Calculated properties

reaction Ti(CH3)2Cp2(g) + 2/3 Si3H8(g) → TiSi2(s) + 4 CH3CCH(g) + 8/3 H2(g) by ωB97M(2) with measured sublimation enthalpies and rev-vdW-DF2's formation energy of the solid (remark: the same calculation in ωB97M-V missed its lab check) -> reaction enthalpy at 298 K 4.92 eV
reaction Ni(tmeda)Cl2(g) + SiH(CH3)3(g) → Ni(s) + SiCl2(g) + 7/2 C2H2(g) + 2 HCN(g) + 17/2 H2(g), tmeda: tetramethylethylenediamine by ωB97M-V with measured sublimation enthalpies (remark: this method missed its lab check) -> reaction enthalpy at 298 K 14.92 eV
WCl5(g) + 5/3 (CH3)2NNH2(g) = W(s) + 5/3 CH3NCH2(g) + 5/6 N2(g) + 5 HCl(g) by ωB97M(2) with measured sublimation enthalpies (remark: the same calculation in ωB97M-V missed its lab check) -> reaction enthalpy at 298 K 0.36 eV
reaction 2 NiCp2(g) + 3 [Al(CH3)2Cl]2(g) + 31/6 H2(g) → Ni2Al3(s) + 3 Al(CH3)Cl2(g) + 4 CpH(g) + 2/3 C2H4(g) + 23/3 CH4(g) by ωB97M(2) with measured sublimation enthalpies and rev-vdW-DF2's formation energy of the solid (remark: the same calculation in ωB97M-V missed its lab check) -> reaction enthalpy at 298 K -2.00 eV
reaction Sc(Me-amd)Cp2(g) + 4 [Al(CH3)2Cl]2(g) → Al3Sc(s) + AlCp(g) + 4 Al(CH3)Cl2(g) + 19/2 C2H4(g) + 2 HCN(g) + 5 H2(g), Me-amd: N,N'-dimethylacetamidinate by CCSD(T) with measured sublimation enthalpies and rev-vdW-DF2's formation energy of the solid -> reaction enthalpy at 298 K 17.99 eV
reaction 5 Sc(MeCp)3(g) + 9/2 SiCl4(g) → Sc5Si3(s) + 15 cyclo[C(CH2)CHCHCHCH](g) + 3/2 SiCl2(g) + 15 HCl(g) by ωB97M(2) with measured sublimation enthalpies and rev-vdW-DF2's formation energy of the solid (remark: the same calculation in ωB97M-V missed its lab check) -> reaction enthalpy at 298 K 43.90 eV
the reaction Ru(CH2CHCHCH2)(CO)3(g) + 4 HCHO(g) → Ru(s) + 2 C2H2(g) + 7 CO(g) + 5 H2(g) by ωB97M-V with measured sublimation enthalpies (remark: this method missed its lab check) -> reaction enthalpy at 298 K 5.16 eV
reaction MoO2Cl2(g) + 10 SiH2Cl2(g) → MoSi2(s) + 5 SiHCl3(g) + SiCl2(g) + 2 SiO(g) + 5 H2(g) + 5 HCl(g) by ωB97M(2) with measured sublimation enthalpies and rev-vdW-DF2's formation energy of the solid (remark: the same calculation in ωB97M-V missed its lab check) -> reaction enthalpy at 298 K 4.14 eV
overall reaction Rh(CH2CHCH2)(CO)2 (g) + 3 HCOOH (g) → Rh (s) + 8 CO (g) + 11/2 H2 (g) by ωB97M(2) with measured sublimation enthalpies (remark: the same calculation in ωB97M-V missed its lab check) -> reaction enthalpy at 298 K 4.97 eV
reaction 9 Cu(dmap)2(g) + 18 [Al(CH3)2Cl]2(g) → Cu9Al4(s) + 18 Al(dmap)Cl2(g) + 14 Al(CH3)3(g) + 30 CH3(g), dmap: 1-dimethylamino-2-propoxide by ωB97M(2) with measured sublimation enthalpies and rev-vdW-DF2's formation energy of the solid (remark: the same calculation in ωB97M-V missed its lab check) -> reaction enthalpy at 298 K 29.51 eV
reaction TiI4(g) + 7/3 SiH3CH3(g) → TiSi(s) + 4/3 SiI3CH3(g) + 3 H2(g) + CH4(g) by CCSD(T) with measured sublimation enthalpies and rev-vdW-DF2's formation energy of the solid -> reaction enthalpy at 298 K -0.88 eV
the reaction Co(acac)2(g) + 2 SiH4(g) → CoSi2(s) + 2 CH3CCH(g) + 2 HCHO(g) + 2 CO(g) + 5 H2(g), acac: acetylacetonate by ωB97M(2) with measured sublimation enthalpies and rev-vdW-DF2's formation energy of the solid (remark: the same calculation in ωB97M-V missed its lab check) -> reaction enthalpy at 298 K 5.57 eV
the reaction 5 Ti(CH3)Cl3(g) + 18 SiH3N(CH3)2(g) → Ti5Si3(s) + 18 CH3NCH2(g) + 15 SiH3Cl(g) + 11 H2(g) + 5 CH4(g) by CCSD(T) with measured sublimation enthalpies and rev-vdW-DF2's formation energy of the solid -> reaction enthalpy at 298 K 19.26 eV
reaction Co(tmeda)Cl2(g) + 2/3 BH3(g) → Co(s) + CH3N(CH3)CHCHN(CH3)CH3(g) + 2/3 BCl3(g) + 2 H2(g), tmeda: tetramethylethylenediamine by ωB97M(2) with measured sublimation enthalpies (remark: the same calculation in ωB97M-V missed its lab check) -> reaction enthalpy at 298 K 1.09 eV
reaction Co(EtCp)2(g) + AlCl3(g) + 13/2 H2(g) → CoAl(s) + 7 C2H4(g) + 3 HCl(g) by ωB97M-V with measured sublimation enthalpies and rev-vdW-DF2's formation energy of the solid (remark: this method missed its lab check) -> reaction enthalpy at 298 K 3.41 eV
reaction Ni(iPr-amd)2(g) + 2 SiH4(g) → NiSi2(s) + 2 CH3CH(CH3)NCHCH3(g) + 2 CH3CN(g) + C2H4(g) + 5 H2(g), iPr-amd: N,N'-diisopropylacetamidinate by ωB97M-V with measured sublimation enthalpies and rev-vdW-DF2's formation energy of the solid (remark: this method missed its lab check) -> reaction enthalpy at 298 K 1.11 eV
reaction MoCp2Cl2(g) + 6 H2(g) → Mo(s) + 5 C2H4(g) + 2 HCl(g) by ωB97M-V with measured sublimation enthalpies (remark: this method missed its lab check) -> reaction enthalpy at 298 K 0.31 eV
the reaction Ir(hfac)(CO)2(g) + CH3CH2I(g) + 3/2 H2(g) → Ir(s) + 2 CF3CHO(g) + C2H2(g) + 2 CO(g) + CH4(g) + HI(g), hfac: hexafluoroacetylacetonate by ωB97M-V with measured sublimation enthalpies (remark: this method missed its lab check) -> reaction enthalpy at 298 K 3.06 eV
overall reaction 5 MoI4(g) + 3 SiCl4(g) + 6 H2(g) ⟶ Mo5Si3(s) + 10 I2(g) + 12 HCl(g) by ωB97M-V with measured sublimation enthalpies and rev-vdW-DF2's formation energy of the solid (remark: this method missed its lab check) -> reaction enthalpy at 298 K 6.21 eV
reaction Sc(MeCp)3(g) + SiH3N(CH3)2(g) → ScSi(s) + 3 cyclo[C(CH2)CHCHCHCH](g) + CH3NCH2(g) + 7/2 H2(g) by ωB97M-V with measured sublimation enthalpies and rev-vdW-DF2's formation energy of the solid (remark: this method missed its lab check) -> reaction enthalpy at 298 K 6.78 eV
reaction Ru(tmm)(CO)3(g) + AlH(CH3)2(g) → RuAl(s) + 2 CH3CCH(g) + 3 CO(g) + 5/2 H2(g), tmm: trimethylenemethane by ωB97M-V with measured sublimation enthalpies and rev-vdW-DF2's formation energy of the solid (remark: this method missed its lab check) -> reaction enthalpy at 298 K 2.89 eV
the reaction Cu(hfac)2(g) + 2 Al(C2H5)3(g) → CuAl2(s) + 3/2 CF3CHCHC(CF3)O(g) + 6 C2H4(g) + 5/2 CO(g) + H2(g) + 3 HF(g), hfac: hexafluoroacetylacetonate by ωB97M(2) with measured sublimation enthalpies and rev-vdW-DF2's formation energy of the solid (remark: the same calculation in ωB97M-V missed its lab check) -> reaction enthalpy at 298 K 4.06 eV
reaction 11/2 Al(N(CH3)2)3(g) + Ni(CH2CHCH2)Cp(g) → NiAl3(s) + 5/2 AlCp(g) + 12 CH3NCH2(g) + 9/2 HCN(g) + 16 H2(g) by CCSD(T) with measured sublimation enthalpies and rev-vdW-DF2's formation energy of the solid -> reaction enthalpy at 298 K 26.49 eV
reaction Ni(EtCp)2(g) + SiH4(g) → NiSi(s) + EtCpH(g) + cyclo[C(CHCH3)CHCHCHCH](g) + 2 H2(g), EtCpH: 1-ethylcyclopentadiene by ωB97M-V with measured sublimation enthalpies and rev-vdW-DF2's formation energy of the solid (remark: this method missed its lab check) -> reaction enthalpy at 298 K -0.78 eV